Calculated properties

| formula | space group | case | theory | remark | result |
|---|---|---|---|---|---|
| Ba2WO5 | #62 | Pt-on-W substitution (Pt_W), 1/4 substitution | PBEsol | - | M_tot per cell 2 Bohr magnetons; largest local magnetic moment (spin contribution) 0.602 Bohr magnetons |
| Cs2VF6 | Fm-3m | Sb substituting for V, 1 in 4 | PBEsol | - | M_tot per cell 4 Bohr magnetons; largest local magnetic moment (spin contribution) 1.075 Bohr magnetons |
| Hf4ZrS5Se5 | #156 | P-on-Se substitution (P_Se) (site 4 of 5), 1/15 substitution | r²SCAN+rVV10 | doubtful | M_tot per cell 0.140 Bohr magnetons; largest local magnetic moment (spin contribution) 0.033 Bohr magnetons |
| magnesium indium selenide | #82 | Ge-on-In substitution (Ge_In) (site 1 of 2), 1/10 substitution | PBEsol | doubtful: the moment doesn't fit the electron count, so bands are partly filled on this k-mesh | M_tot per cell 0.750 Bohr magnetons; largest local magnetic moment (spin contribution) 0.123 Bohr magnetons |
| ilmenite-type zinc metagermanate | - | Mn-on-Zn substitution (Mn_Zn), 1/8 substitution | r²SCAN | - | M_tot per cell 5 Bohr magnetons; largest local magnetic moment (spin contribution) 4.293 Bohr magnetons |
| CdInGaO4 | #8 | Cu-on-Cd substitution (Cu_Cd), 1/4 substitution | PBEsol+U | - | M_tot per cell 1 Bohr magnetons; largest local magnetic moment (spin contribution) 0.678 Bohr magnetons |
| H2VO3 | C2/c | Ta substituting for V, 12.5% Ta | PBEsol | - | M_tot per cell 8 Bohr magnetons; largest local magnetic moment (spin contribution) 1.399 Bohr magnetons |
| W2Mo2S5Te3 | #156 | neutral Te vacancy (V_Te) (site 2 of 3), 48-atom supercell | r²SCAN+rVV10 | - | M_tot per cell 0.088 Bohr magnetons; largest local magnetic moment (spin contribution) 0.029 Bohr magnetons |
| MgSc2HfO6 | #146 | neutral Sc vacancy (V_Sc) (site 1 of 2), 40-atom supercell | OFR2 | - | M_tot per cell 2.999 Bohr magnetons; largest local magnetic moment (spin contribution) 0.566 Bohr magnetons |
| Na2ScTlCl6 | R3 | neutral Sc-on-Tl antisite, 40-atom cell | mBEEF | - | M_tot per cell 2 Bohr magnetons; largest local magnetic moment (spin contribution) 0.717 Bohr magnetons |
| VSnS3Se | Ima2 | Cl substituting for Se, 25% Cl | HSE06 | - | M_tot per cell 5 Bohr magnetons; largest local magnetic moment (spin contribution) 1.757 Bohr magnetons |
| Ac4CoCl5 | #12 | neutral Ac self-interstitial (Ac_i), 30-atom supercell | MVS | doubtful | M_tot per cell 1.048 Bohr magnetons |
| TiSn2S2Se4 | #164 | I-on-Se substitution (I_Se) (next to 3 Ti), 1/16 substitution | rVV10 | doubtful: the moment doesn't fit the electron count, so bands are partly filled on this k-mesh | M_tot per cell 0.719 Bohr magnetons; largest local magnetic moment (spin contribution) 0.184 Bohr magnetons |
| In3AlN2P2 | #38 | neutral P vacancy (V_P), 32-atom supercell | HSE06 | doubtful | M_tot per cell 0.250 Bohr magnetons; largest local magnetic moment (spin contribution) 0.021 Bohr magnetons |
| LuH2O2Cl | #11 | neutral Lu vacancy (V_Lu), 24-atom supercell | PBEsol | - | M_tot per cell 3 Bohr magnetons; largest local magnetic moment (spin contribution) 1.016 Bohr magnetons |
| cesium tetrachloroaluminate | #62 | neutral Al vacancy (V_Al), 24-atom supercell | PBEsol+SOC | - | M_tot per cell 0.999 Bohr magnetons; largest local magnetic moment (spin contribution) 0.372 Bohr magnetons; magnitude of the largest atomic orbital magnetic moment 0.000 Bohr magnetons |
| Sr2CoReO6 | #14 | neutral O vacancy (V_O) (site 2 of 3), 40-atom supercell | PBEsol | not the ground state; doubtful | M_tot per cell 6 Bohr magnetons; largest local magnetic moment (spin contribution) 2.238 Bohr magnetons |
| Ni5Sn | #155 | neutral antisite Sn on the Ni sublattice (Sn_Ni) (next to 10 Ni and 2 Sn), 24-atom supercell | BLYP | doubtful | M_tot per cell 0.047 Bohr magnetons |
| Ga8As5Sb3 | #25 | neutral antisite As on the Ga sublattice (As_Ga) (site 1 of 6), 32-atom supercell | HSE06 | doubtful | M_tot per cell 0.250 Bohr magnetons; largest local magnetic moment (spin contribution) 0.038 Bohr magnetons |
| Cu3PS4 | Pmn21 | Sb substituting for S (site 1 of 3), 1 in 16 | PBEsol+D3(BJ) | doubtful: the moment doesn't fit the electron count, so bands are partly filled on this k-mesh | M_tot per cell 0.776 Bohr magnetons; largest local magnetic moment (spin contribution) 0.254 Bohr magnetons |
| K3CaHP2O8 | #12 | Si-on-P substitution (Si_P), 1/8 substitution | WC | - | M_tot per cell 0.995 Bohr magnetons; largest local magnetic moment (spin contribution) 0.223 Bohr magnetons |
| Ga2Al5P7 | R3m | Se substituting for P (site 5 of 7), 1 in 21 | DD-r²SCANH | doubtful | M_tot per cell 0.500 Bohr magnetons; largest local magnetic moment (spin contribution) 0.014 Bohr magnetons |
| cubic indium germanate | - | Au-on-Ge substitution (Au_Ge), 1/8 substitution | WC | - | M_tot per cell 1 Bohr magnetons; largest local magnetic moment (spin contribution) 0.333 Bohr magnetons |
| Hf3VO8 | C2/m | neutral O vacancy (site 1 of 3), 36-atom cell | PBE0 | - | M_tot per cell 5 Bohr magnetons; largest local magnetic moment (spin contribution) 1.627 Bohr magnetons |
| double perovskite Ca2CoWO6 | - | neutral O vacancy (V_O) (site 1 of 3), 40-atom supercell | PBEsol | - | M_tot per cell 10 Bohr magnetons; largest local magnetic moment (spin contribution) 2.366 Bohr magnetons |
| Y3SbO7 | #63 | Hf-on-Y substitution (Hf_Y) (8-fold site), 1/12 substitution | HSE06 | doubtful: two programs disagree under PBEsol | M_tot per cell 1 Bohr magnetons |
| barium chromate | #141 | Cs-on-Ba substitution (Cs_Ba), 1/6 substitution | r²SCAN | doubtful | M_tot per cell 1.001 Bohr magnetons; largest local magnetic moment (spin contribution) 0.122 Bohr magnetons |
| BeZnS2 | I-42d | neutral Zn vacancy, 32-atom cell | r²SCAN+rVV10 | - | M_tot per cell 1.999 Bohr magnetons; largest local magnetic moment (spin contribution) 0.303 Bohr magnetons |
| Ca2RuAg3O6 | C2/m | Hg substituting for Ag (3-fold site), 1 in 9 | HSE06 | not the ground state | M_tot per cell 8 Bohr magnetons; largest local magnetic moment (spin contribution) 2.171 Bohr magnetons |
| Cs2SrSn2Se4 | C2/m | neutral Sn-on-Se antisite (7-fold site), 27-atom cell | LDA | - | M_tot per cell 1.928 Bohr magnetons; largest local magnetic moment (spin contribution) 0.376 Bohr magnetons |
| 1T-PtS2 | P-3m1 | Fe substituting for Pt, 11.1% Fe | rVV10 | doubtful: the moment doesn't fit the electron count, so bands are partly filled on this k-mesh | M_tot per cell 1.481 Bohr magnetons; largest local magnetic moment (spin contribution) 1.230 Bohr magnetons |
| InGa3Se3S | - | Fe-on-Ga substitution (Fe_Ga) (next to 1 In, 1 S and 2 Se) in a sheet, 1/12 substitution | r²SCAN | - | M_tot per cell 3 Bohr magnetons; largest local magnetic moment (spin contribution) 3.039 Bohr magnetons |